DFT results

[r²SCAN] RuCo2Rh6 (Immm) (remark: doubtful: it includes the strain energy of another functional's geometry): heat of formation = 0.10 eV atom⁻¹
[vdW-DF2] RhTaP (Pnma) (remark: doubtful: it includes the strain energy of another functional's geometry): heat of formation = -0.40 eV atom⁻¹
[SevenNet-0 (machine-learned potential)] Na2Te2O7 (Imma): heat of formation = -1.29 eV atom⁻¹
[AM05] Ni5Co3Ru2 (P3m1) (remark: doubtful: it includes the strain energy of another functional's geometry): heat of formation = 0.11 eV atom⁻¹
[PET-OMAD-S (machine-learned potential)] Zr4Mg5 (I4/mmm): heat of formation = 0.03 eV atom⁻¹
[PBEsol] Mg2SbAs3 (Cmc21): heat of formation = -0.18 eV atom⁻¹
[MACE-MPA-0 (machine-learned potential)] KLaTa2O6 (Fm-3m): heat of formation = -2.91 eV atom⁻¹
[r²SCAN] AuNi2PtSc4 (R-3m): heat of formation = -0.79 eV atom⁻¹
[optB86b-vdW] SnCuBa (C2/m) (remark: doubtful: it includes the strain energy of another functional's geometry): heat of formation = -0.44 eV atom⁻¹
[MACE-MPA-0 (machine-learned potential)] lithium zinc orthophosphate (I-4): heat of formation = -2.29 eV atom⁻¹
[r²SCAN] TaTiCo3Ru3 (Pm): heat of formation = -0.08 eV atom⁻¹
[LDA] CoGa3Zr8 (P422) (remark: doubtful: it includes the strain energy of another functional's geometry): heat of formation = -0.40 eV atom⁻¹
[BEEF-vdW] Bi2In6SbSe3 (C2/m): heat of formation = -0.19 eV atom⁻¹
[PBEsol] Mo3TaC2N2 (P-6m2): heat of formation = -0.56 eV atom⁻¹
[vdW-DF-C09] Ga2GeTe (I-42d): heat of formation = -0.17 eV atom⁻¹
[r²SCAN] HfPd3Co3Ge4 (Pm): heat of formation = -0.29 eV atom⁻¹